Calculated properties

* ClHLi₂ in R-3m, +1% biaxial strain in the (0001) plane: vdW-DF-cx electron effective mass m* 0.49 m_0
* Au₂In₂Sc₃Zn₂ in Cm: vdW-DF3-opt2 electronic density of states near the Fermi level (within about 0.2 eV) 0.669 states/eV per atom